r2SCAN+rVV10 run on IrFe3N (space group Pm-3m) finished: density of states within about 0.4 eV of the Fermi level = 0.711 states/eV per atom, spin polarisation near the Fermi level = -60.40 %, largest spin moment on one atom = 2.777 μB
LDA (VWN) run on CdZnSr2Ba2 (space group Amm2) finished: density of states within about 0.4 eV of the Fermi level = 0.958 states/eV per atom
DFT-PBEsol run on Rh6WMo (space group P-6m2) finished: density of states within about 0.4 eV of the Fermi level = 0.746 states/eV per atom, shear modulus (Hill average) = 155.5 GPa, Young's modulus (Hill average) = 400.3 GPa, highest zone-centre vibration of the computed cell = 250.1 cm⁻¹, energy of mixing from WRh3 and MoRh3 in the P63/mmc structure = -0.480 meV/atom, Poisson's ratio (Hill average) = 0.287
DFT-PBEsol run on Lu2Ba3O7 (space group I4/mmm) finished: density of states within about 0.4 eV of the Fermi level = 0.856 states/eV per atom, shear modulus (Hill average) = 53.25 GPa, Young's modulus (Hill average) = 136.4 GPa, elastic constant C11 = 197.2 GPa, elastic constant C12 = 49.81 GPa, elastic constant C13 = 62.24 GPa
rVV10 run on IrGeSe4 (space group P-1) finished: density of states within about 0.4 eV of the Fermi level = 0.635 states/eV per atom, highest zone-centre vibration of the computed cell = 208.4 cm⁻¹
r2SCAN+rVV10 run on ZrWTa2Se8 (space group P3m1) finished: density of states within about 0.4 eV of the Fermi level = 0.423 states/eV per atom
AM05+SOC run on SnGe4Pb7 (space group P3m1) finished: density of states within about 0.4 eV of the Fermi level = 0.546 states/eV per atom
HISS run on Nb2Au (space group P-1) finished: density of states within about 0.4 eV of the Fermi level = 0.620 states/eV per atom